Computed values

K2SnI6 [I4/m] / the RPA on a reaction (on r2SCAN's orbitals, with some energies from r2SCAN+rVV10) (remark: with the correction of another form of a product) / energy required to release solid iodine in the random phase approximation (RPA): 0.20 eV per I atom